r²SCAN gives BaNi$_3$In$_5$ intermetallic (No. 191) a shear modulus of 29 GPa and an E of 73 GPa.
r2SCAN+U gives the rubidium magnesium manganese fluoride Rb$_2$MgMnF$_6$ (No. 123) a shear modulus of 40.9 GPa and an E of 103 GPa.
r²SCAN gives Ba$_2$MgRhSn$_2$ intermetallic (No. 129) a shear modulus of 8 GPa and an E of 22 GPa.
r²SCAN predicts that TiIn intermetallic (No. 123) has a shear modulus of 64 GPa and an E of 160 GPa.
r2SCAN+rVV10 predicts that AuInTe2 (P42/mbc) has a shear modulus of 16 GPa and an E of 40 GPa.
r²SCAN predicts that the titanium ruthenium aluminum germanide Ti$_3$Ru$_3$AlGe$_2$ (No. 189) has a shear modulus of 95 GPa and an E of 245 GPa.
GGA-PBE gives PrRh₂B₂ (#70) (treated as non-magnetic) a shear modulus of 45 GPa and an E of 123 GPa.
r2SCAN+rVV10 gives TaLiOF$_4$ (No. 15) a shear modulus of 27 GPa and an E of 68 GPa.
GGA-PBE predicts that Fe$_3$Ti$_3$Si$_2$B (No. 189) has a shear modulus of 125 GPa and an E of 308 GPa.
r2SCAN+rVV10 predicts that TlAs2O6 (P-31m) has a shear modulus of 46 GPa and an E of 121 GPa.
r²SCAN gives ThSiO$_4$ (No. 141) a shear modulus of 60 GPa and an E of 163 GPa.
r²SCAN predicts that the calcium yttrium carbide CaY$_2$C (No. 164) (spin polarization neglected) has a shear modulus of 21 GPa and an E of 55 GPa.